Calculations on HgCdSTe (P3m1) with DFT (LDA) yield a highest phonon frequency at q = 0 for the cell used in the calculation of 258.3 cm⁻¹.

With DFT-HSE06, we obtain for BaPbO3 (barium lead oxide) (I4/mcm) (fixed BaZrO3 cell) a highest phonon frequency at q = 0 for the cell used in the calculation of 731.2 cm⁻¹.